bare Ru(0001), reaction HfCp(OMe)3 → Hf(C5H5)(OMe)2* + OMe* (HfCp(OMe)3 = (cyclopentadienyl)trimethoxohafnium) at a full inhibitor layer of (dimethylamino)trimethylsilane (bound by SiMe3(NMe2) → SiC5H14N* + ½ H2; 1.9 per nm²), 1.57 nm² cell, gas at 10 Pa by transition-state theory on rev-vdW-DF2//r²SCAN+rVV10 (remark: not checked against measurements; from a constrained structure, not a true saddle; the inhibitors move aside, over an unknown barrier; the product can fall back, so it assumes a further step that takes 1 s; with estimated vibrations) => log10 of the net rate per site in s⁻¹ at 150 °C, ignoring competing reactions -18.0, log10 of the net rate per site in s⁻¹ at 250 °C, ignoring competing reactions -18.3, log10 of the net rate per site in s⁻¹ at 350 °C, ignoring competing reactions -18.5
beta-Si3N4, Si-site Sc, net spin 1 μB at charge 0 and 0 μB at charge -1 by DD-r²SCAN (remark: from an extrapolated curve; such barriers missed their lab check, and real ones can be far lower) => classical barrier for hole capture at charge state -1 (configuration-coordinate diagram) 0.06 eV
the aqueous cleavage of the Si-N bond of SiF3-NHSiH3 (a cluster model of silicon nitride) by HF with H3PO4, 3 further explicit waters, etchant at 1 mol/L, its parts already together, associative path by LC-ωPBE-D3(BJ)/SMD//B3LYP-D4 (remark: this method missed its lab check; rough, as its top isn't a saddle; ωB97M-V's Si-N barriers are far below those from measured etch rates) => largest free energy barrier at 25 °C measured from the reactants or any preceding on- or off-pathway minimum 58.9 kJ/mol, log10 of the pseudo-first-order Eyring rate constant per bond in s⁻¹ at 25 °C and 1 mol/L preassociated etchant 2.5
dissociative electron attachment to gas-phase PCl2 yielding PCl⁻ + Cl by B2GP-PLYP-D3(BJ)//ωB97X-D3(BJ) (remark: not checked against measurements) => Eth (thermochemical, 0 K) 2.17 eV
amorphous HfO2 with 6.7 OH per nm², reaction O-H* + TiCl4 → O-TiCl3* + HCl, 1.19 nm² cell, gas at 10 Pa by transition-state theory on HSE06-D3(BJ)//r²SCAN+rVV10 (remark: r2SCAN+rVV10 missed its lab check on sticking probabilities; includes a surface proton's move; one patch of a glass that a learned potential made; the adsorbed molecule has a nearly broken bond) => log10 of the net rate per site in s⁻¹ at 150 °C, ignoring competing reactions 3.6, log10 of the net rate per site in s⁻¹ at 250 °C, ignoring competing reactions 4.2, log10 of the net rate per site in s⁻¹ at 350 °C, ignoring competing reactions 4.2, log10 of the net rate per site in s⁻¹ at 450 °C, ignoring competing reactions 4.2
the reaction CH3CH(CH3)O* → CH3C(CH3)O* + H* on Rh(111) by rev-vdW-DF2 (remark: this method missed its lab check) => activation energy from the adsorbed reactant 0.60 eV
rutile SnO2, Sn-site P, charge +1, no free-carrier scattering, 1e20 defects/cm³, averaged over directions by HSE06 (partly with r²SCAN force constants) + T-matrix and Boltzmann transport (remark: the same calculation in r2SCAN missed its lab check on dopants that give free carriers) => lattice thermal conductivity κL at 300 K in the mass-only approximation for defect scattering 41.6 W m-1 K-1
cyclo[CH2CH2CHCHCH] adsorbed on Si-terminated C54-TiSi2(111) by RPBE//rev-vdW-DF2 (remark: the same calculation in rev-vdW-DF2 missed its lab check) => formation energy ΔEf with respect to gaseous CH4 and H2 6.14 eV